First-principles data

r²SCAN predicts that the sulfur-boron pair (S$_{\mathrm{C}}$–B$_{\mathrm{C}}$) in 4H-silicon carbide [No. 186] (4H structure, net charge +1, on one carbon site having 4 silicon atoms 1.89 Å away and another having 4 between 1.88 and 1.90 Å away) has a C Bader charge (mean of 6 atoms, 4.1 Å from defect centre) of -2.73 e, a Bader atomic charge at a single Si site (distance to defect centre: 4.5 Å) of 2.73 e, a Bader atomic charge at a single C site (distance to defect centre: 4.5 Å) of -2.73 e and a Bader atomic charge at a single C site (distance to defect centre: 4.7 Å) of -2.73 e.